Simulation summary

Crystal	Case	Functional	Distance between the Ir and O atoms whose bond is broken in the reaction [Å]	Mayer bond order for the iridium–oxygen bond that undergoes cleavage in the reaction	Distance between the Al and Cl atoms whose bond is broken in the reaction [Å]	Mayer bond order for the aluminum–chlorine bond that undergoes cleavage in the reaction	Ir-Cl internuclear distance for the bond formed in going from reactants to products [Å]	MBO(Ir–Cl) for the bond formed during the reaction
transition state of the gas-phase ligand exchange Ir(acac)(CO)2 + Al(CH3)2Cl → IrCl(CO)2 + Al(acac)(CH3)2	singlet path, step 1 of 2; acac: acetylacetonate	ωB97X-D3(BJ)	2.08	0.49	2.23	0.78	2.64	0.31